DFT results

r2SCAN+rVV10 gives Cu2V4O11 [C2/m] a density of 4.60 g/cm³, an energy above competing phases of 35 meV/atom, a cohesive energy of 5.65 eV/atom and a states at Fermi level of 0.07 per eV per atom.

PBE predicts that lead silicofluoride (PbSiF6) [I-4] has a volume of 15.5 Å³/atom.

r2SCAN+rVV10 predicts that CsNa2Au3Bi2 [R-3m] has a bulk modulus of 19 GPa.

r2SCAN predicts that GdCuAl [P-62m] has a volume of 19.3 Å³/atom.

HSE06 predicts that HfTaNbO7 [P1] has a calculated least direct gap of 3.87 eV.

r2SCAN predicts that CoNi2Cu [P4/mmm] has a density of 9.25 g/cm³, an energy above competing phases of 32 meV/atom, a cohesive energy of 4.46 eV/atom and a states at Fermi level of 0.74 per eV per atom.

r2SCAN predicts that LiSiB [Pnma] (spin polarisation off) has a calculated band gap of 0.23 eV.

r2SCAN+rVV10 gives FeCoPt2 [Imm2] a formation energy of -0.27 eV/atom.

HSE06 gives K3Au3P2 [R-3m] a calculated band gap of 1.63 eV.

r2SCAN+rVV10 predicts that Pd2BrCl3 [P1] has a calculated band gap of 0.76 eV.

r2SCAN gives TiFeBN [Cmcm] a calculated band gap of 0.00 eV.

r2SCAN+rVV10 gives SrAs3 [C2/m] a volume of 26.6 Å³/atom.